Computed values

| Crystal | Symmetry | System | Functional | Integrated spin magnetization in the atom's Voronoi volume [electrons] | s contribution to the site's PAW-sphere spin magnetisation [electrons] | p contribution to the site's PAW-sphere spin magnetisation [electrons] | d-projected spin magnetization within the atom's PAW sphere [electrons] |
|---|---|---|---|---|---|---|---|
| diamond cubic Si | Fd-3m | Te on Si's site next to a vacancy of Si, charge -1, spin 1/2, about Cs symmetry, nucleus: Te with 3 Si at 2.62 to 2.64 Å, part of the defect, 3.32 Å from the atom with the most spin | HSE06 | 0.017 | -0.001 | -0.012 | 0.012 |